Calculated properties

- Co1 Ni1 Sn2 (P4/mmm): LDA theoretical VBM–CBM gap 0.00 eV
- Al1 Ga1 O3 (R-3), biaxially strained by +3% in the (0001) plane: LDA electron effective mass m* 0.30 m0